Sr4Sc2C (space group I41/amd) by SevenNet-l3i5 (machine-learned potential) -> Hill-averaged shear modulus G$_{H}$ 13.73 GPa, Hill-averaged Young's modulus 35.18 GPa, C$_{11}$ 46.19 GPa, C$_{12}$ 17.85 GPa, C$_{13}$ 19.54 GPa, C$_{33}$ 35.62 GPa
Ca$_{6}$SO$_{2}$F$_{6}$ (space group P-31m) by rVV10 (remark: doubtful) -> directional harmonic mean hole mass ⟨1/m$_{h}$*⟩⁻¹ 1.808 m_e